DFT results

We ran DFT (PBEsol) on MoYSi [P4/nmm, No. 129] and found that its near-Fermi-level density of states (DOS, window half-width ≈ 0.2 eV) is 0.764 states/eV per atom.

When CaFeO2 [P4/mmm] is calculated with DFT (PBE), the magnetization M is 0.69 μB per atom.